Computed values

When dissociation of adsorbed cyclo[CH2CH2CH2CH2CH2CH2] into cyclo[CH2CH2CH2CH2CH2CH]* and H* on Ru(10-11) is calculated with rev-vdW-DF2 (remark: not checked against measurements), the ΔEr (each adsorbed species calculated separately) is -0.34 eV. When the surface reaction between MoCl5* and BH2* giving MoCl4* and BH2Cl* on molybdenum (111) is calculated with RPBE//rev-vdW-DF2 (remark: this method puts whole depositions too far uphill), the ΔEr (each adsorbed species calculated separately) is 0.34 eV. When the surface reaction between IrCl(CO)3* and AlH2* giving Ir(CO)3* and AlH2Cl* on iridium (111) is calculated with RPBE//rev-vdW-DF2 (remark: this method puts whole depositions too far uphill; a bond is so stretched that an adsorbate may be little more than its pieces), the ΔEr (each adsorbed species calculated separately) is -1.77 eV. When the reaction O-H* + Si(OH)(OtBu)3 → O-Si(OH)(OtBu)2* + tBuOH (Si(OH)(OtBu)3 = tris(tert-butoxy)(hydroxy)silane) on amorphous SiO2 with 4.1 OH per nm² (1.45 nm² cell) is calculated with HSE06-D3(BJ)//r2SCAN+rVV10 (remark: not checked against measurements; one patch of a glass that a learned potential made; the slab has a lower form), the reaction energy before product desorption, relative to the separated reactants is -1.67 eV, the net reaction energy with reactants and products at infinite separation is -1.21 eV and the desorption energy of the gaseous by-product is 0.46 eV. When CH2CHCCH* + O* → CHCHCCH* + OH* on Rh(211) is calculated with r2SCAN+rVV10//rev-vdW-DF2 (remark: not checked against measurements; the slab's lower magnetic state isn't used), the ΔEr (each adsorbed species calculated separately) is -0.27 eV. When SiIN(CH3)2* dissociation to N(CH3)2* + SiI* on Si-terminated MoSi2(112) (tetragonal phase) is calculated with optB88-vdW//rev-vdW-DF2 (remark: not checked against measurements; the surface itself rearranges), the ΔEr (each adsorbed species calculated separately) is 0.05 eV.